First-principles data

| crystal | symmetry | method | electrons per atom (filled shells, Fe 3d) | band centre from the valence band top (filled shells, Fe 3d) [eV] | electrons per atom (filled shells, Al 3p) | band centre from the valence band top (filled shells, Al 3p) [eV] | electrons per atom (filled shells, Si 3p) | band centre from the valence band top (filled shells, Si 3p) [eV] |
|---|---|---|---|---|---|---|---|---|
| Ca3FeAlSi3O12 | Ia-3 | r2SCAN+U | 5.6 | -5.47 | 0.7 | -4.38 | 0.9 | -4.13 |